crystal  symmetry  theory  heat of formation [eV per atom]  lab value
Mn4Al5Cr3O16  P2  r²SCAN  -2.72  -
ThIn  P-62m, No. 189  r²SCAN  -0.14  -
KAgPdF6  P312, No. 149  r²SCAN  -1.85  -
CsCl-type MnHg  Pm-3m, No. 221  GGA-PBE  0.31  formation enthalpy = -1 kcal/mol
Ba2Ta4O11  Pm, No. 6  GGA-PBE  -2.71  -
Ba2CuV2O8  C2/m, No. 12  r²SCAN+U  -2.60  -
CoAsO4  Pmn21, No. 31  r²SCAN+U  -1.20  -
BaSrCr2O4  P4/mmm  r²SCAN  -2.47  -